DFT results

Within HSE06 on r2SCAN geometries, an In atom (neighbours O at 2.10, 2.10, 2.12, 2.22 and 2.33 Å; nearest metal Zn at 2.95 Å; 2.51 Å from the defect) at an O vacancy (charge +1; the missing O was bonded to 1 In and 3 Ga; nearest metals Ga at 2.0 Å, Ga at 2.3 Å, Ga at 2.4 Å, In at 2.5 Å and Ga at 3.7 Å) in am-InGaZnO4 (remark: not checked against measurements; a learned potential made the glass; it may ionize in a larger cell; this method's Ga and In couplings were 30 to 70% too small in two measured radicals; the isotropic part lacks core polarization; this form is never the stable one in HSE06) is found to have an isotropic hyperfine interaction with the indium-115 nucleus of 121 MHz, an A_min(¹¹⁵In) (hyperfine principal value of smallest magnitude) of 117 MHz, a ¹¹⁵In hyperfine coupling tensor principal component (intermediate in magnitude) of 118 MHz and a principal value of A(¹¹⁵In) with the largest magnitude of 129 MHz.